Calculated properties

- Pt₂LaO₄ (I4₁/a, No. 88): r2SCAN B_0 161 GPa